{"compound": "monoclinic zirconia", "space_group": "P2_1/c, no. 14", "system": "carbon dopant on an oxygen site, charge -2, at a 4-fold site of O, C1 symmetry, local vibrational mode: the only one", "method": "r²SCAN", "remark": "may lie within the host's longitudinal optical band", "share of the mode's kinetic energy (on the defect's C)": 0.72}
{"compound": "corundum (alumina)", "system": "carbon dopant on an aluminum site, charge +1, C3 symmetry, local vibrational mode: the 2nd highest of 2, mostly of atoms other than the defect's C", "method": "r²SCAN", "share of the mode's kinetic energy (on an O 1.30 Å from the defect's C, the highest in share of 3 such)": 0.33, "share of the mode's kinetic energy (on an O 1.30 Å from the defect's C, the 2nd highest in share of 3 such)": 0.33, "share of the mode's kinetic energy (on an O 1.30 Å from the defect's C, the 3rd highest in share of 3 such)": 0.33}
{"compound": "4H-silicon carbide", "system": "complex formed by interstitial oxygen and a silicon-on-carbon antisite defect, 4H polytype, charge 0, C1 symmetry, local vibrational mode: the 3rd highest of 3 found about its light atoms, an asymmetric Si-Si-Si stretch, in a phonon gap", "method": "r²SCAN", "remark": "the structure changed as it relaxed", "share of the mode's kinetic energy (on the defect's Si)": 0.32, "share of the mode's kinetic energy (on a Si 2.11 Å from the defect's Si)": 0.14, "share of the mode's kinetic energy (on a Si 2.14 Å from the defect's Si)": 0.13, "share of the mode's kinetic energy (on the defect's O)": 0.10, "share of the mode's kinetic energy (on a Si 1.58 Å from the defect's O)": 0.09, "angle of the motion from the c axis (for the defect's Si) [degrees]": 66}
{"compound": "diamond cubic Si", "space_group": "Fd-3m", "system": "B on Si's site next to Pt on Si's site, charge -1, Cs symmetry, local vibrational mode: the 2nd highest of 3", "method": "r²SCAN", "remark": "less sure, as it changed much in a smaller cell", "share of the mode's kinetic energy (on the defect's B)": 0.65, "share of the mode's kinetic energy (on a Si 2.09 Å from the defect's B)": 0.13, "share of the mode's kinetic energy (on a Si 2.10 Å from the defect's B)": 0.07, "angle of the motion from a ⟨111⟩ direction (for the defect's B) [degrees]": 17}
{"compound": "α-quartz silica", "space_group": "P3_221, no. 154", "system": "complex formed by a gallium dopant on a silicon site and a carbon dopant on a silicon site, charge 0, C1 symmetry, local vibrational mode: the 2nd highest of 2", "method": "r²SCAN", "share of the mode's kinetic energy (on the defect's C)": 0.62, "share of the mode's kinetic energy (on an O 1.30 Å from the defect's C)": 0.19, "share of the mode's kinetic energy (on an O 1.31 Å from the defect's C)": 0.09, "angle of the motion from the c axis (for the defect's C) [degrees]": 76}
{"compound": "beta-gallium oxide", "space_group": "C2/m, no. 12", "system": "interstitial carbon, charge +2, C1 symmetry, local vibrational mode: the highest of 3, mainly a stretch of O-C", "method": "r²SCAN", "share of the mode's kinetic energy (on the defect's C)": 0.61, "share of the mode's kinetic energy (on an O 1.26 Å from the defect's C)": 0.37}
{"compound": "beta-Si3N4", "space_group": "P63/m", "system": "vacancy of Si next to interstitial O, charge +3, C1 symmetry, local vibrational mode: the only one, mostly of atoms other than the defect's O", "method": "r²SCAN", "share of the mode's kinetic energy (on an N 1.39 Å from the defect's O)": 0.58, "share of the mode's kinetic energy (on a nearby N, the higher in share of 2 such)": 0.18, "share of the mode's kinetic energy (on a nearby N, the lower in share of 2 such)": 0.12}
{"compound": "wurtzite aluminum nitride", "system": "complex formed by interstitial hydrogen and a missing aluminum atom, charge -2, Cs symmetry, local vibrational mode: the 3rd highest of 3, a bend or wag of H across its bond to N", "method": "r²SCAN", "share of the mode's kinetic energy (on the defect's H)": 0.80, "share of the mode's kinetic energy (on an N 1.03 Å from the defect's H)": 0.12, "angle of the motion from the c axis (for the defect's H) [degrees]": 87}
{"compound": "zinc-blende GaAs", "space_group": "F-43m", "system": "Si on Ga's site next to interstitial H, charge 0, C3v symmetry, local vibrational mode: the 3rd highest of 3, 2-fold degenerate", "method": "r²SCAN", "share of the mode's kinetic energy (on the defect's Si)": 0.81, "share of the mode's kinetic energy (on an As 2.39 Å from the defect's Si, the highest in share of 3 such)": 0.06, "share of the mode's kinetic energy (on an As 2.39 Å from the defect's Si, the 2nd highest in share of 3 such)": 0.06, "share of the mode's kinetic energy (on an As 2.39 Å from the defect's Si, the 3rd highest in share of 3 such)": 0.06}
{"compound": "zinc-blende aluminum arsenide", "system": "interstitial hydrogen, charge -1, C2v symmetry, local vibrational mode: the 4th highest of 4, mostly of atoms other than the defect's H, in a phonon gap", "method": "r²SCAN", "remark": "the cell may be too small", "share of the mode's kinetic energy (on an Al 1.85 Å from the defect's H, the higher in share of 2 such)": 0.44, "share of the mode's kinetic energy (on an Al 1.85 Å from the defect's H, the lower in share of 2 such)": 0.30, "share of the mode's kinetic energy (on a nearby As)": 0.06}
{"compound": "wurtzite gallium nitride", "system": "complex formed by interstitial hydrogen and a silicon dopant on a gallium site, charge 0, Cs symmetry, local vibrational mode: the 10th highest of 11, in a phonon gap", "method": "r²SCAN", "share of the mode's kinetic energy (on the defect's Si)": 0.44, "share of the mode's kinetic energy (on an N 1.82 Å from the defect's Si, the highest in share of 3 such)": 0.10, "share of the mode's kinetic energy (on an N 1.82 Å from the defect's Si, the 2nd highest in share of 3 such)": 0.09, "share of the mode's kinetic energy (on a nearby Ga, the higher in share of 2 such)": 0.07, "share of the mode's kinetic energy (on a nearby Ga, the lower in share of 2 such)": 0.07, "share of the mode's kinetic energy (on an N 1.94 Å from the defect's Si)": 0.04}
{"compound": "monoclinic hafnium oxide", "space_group": "P2_1/c, no. 14", "system": "complex formed by interstitial hydrogen and a nitrogen dopant on an oxygen site, charge +2, at a 3-fold site of O, C1 symmetry, local vibrational mode: the 2nd highest of 3, a bend or wag of H across its bond to N", "method": "r²SCAN", "share of the mode's kinetic energy (on the defect's H)": 0.92, "share of the mode's kinetic energy (on the defect's N)": 0.04, "share of the mode's kinetic energy (on an O 1.49 Å from the defect's N)": 0.04}
{"compound": "ordered Hf0.5Zr0.5O2", "space_group": "Pc, no. 7", "system": "carbon dopant on an oxygen site, polar orthorhombic phase, Hf and Zr in alternate (001) planes, charge +2, at a 4-fold site of O, C1 symmetry, local vibrational mode: the 2nd highest of 2, an asymmetric O-C-Zr stretch", "method": "r²SCAN", "share of the mode's kinetic energy (on the defect's C)": 0.76, "share of the mode's kinetic energy (on an O 1.50 Å from the defect's C)": 0.15}
{"compound": "magnesium oxide", "space_group": "Fm-3m, no. 225", "system": "complex formed by a missing oxygen atom and a boron dopant on a magnesium site, charge +3, Cs symmetry, local vibrational mode: the 3rd highest of 4, mostly of atoms other than the defect's B", "method": "r²SCAN", "share of the mode's kinetic energy (on an O 1.41 Å from the defect's B, the higher in share of 2 such)": 0.33, "share of the mode's kinetic energy (on an O 1.41 Å from the defect's B, the lower in share of 2 such)": 0.33, "share of the mode's kinetic energy (on an O 1.40 Å from the defect's B)": 0.29, "share of the mode's kinetic energy (on the defect's B)": 0.03}
{"compound": "zircon-type hafnium silicate", "system": "silicon-on-hafnium antisite defect, charge 0, Cs symmetry, local vibrational mode: the 3rd highest of 4, mostly of atoms other than the defect's Si, in a phonon gap", "method": "r²SCAN", "remark": "the structure may be metastable in r2SCAN", "share of the mode's kinetic energy (on an O 1.79 Å from the defect's Si, the highest in share of 3 such)": 0.30, "share of the mode's kinetic energy (on an O 1.79 Å from the defect's Si, the 2nd highest in share of 3 such)": 0.14, "share of the mode's kinetic energy (on an O 1.79 Å from the defect's Si, the 3rd highest in share of 3 such)": 0.13, "share of the mode's kinetic energy (on a nearby Si, the higher in share of 2 such)": 0.13, "share of the mode's kinetic energy (on a nearby Si, the lower in share of 2 such)": 0.06, "share of the mode's kinetic energy (on an O 1.74 Å from the defect's Si)": 0.03}
{"compound": "bixbyite indium oxide", "system": "complex formed by a nitrogen dopant on an oxygen site and a carbon dopant on an oxygen site, charge +3, C1 symmetry, local vibrational mode: the 5th highest of 7", "method": "r²SCAN", "share of the mode's kinetic energy (on the defect's N)": 0.57, "share of the mode's kinetic energy (on an O 1.35 Å from the defect's C)": 0.21, "share of the mode's kinetic energy (on an O 1.32 Å from the defect's C)": 0.15, "share of the mode's kinetic energy (on the defect's C)": 0.04, "angle of the motion from a ⟨110⟩ direction (for the defect's N) [degrees]": 9}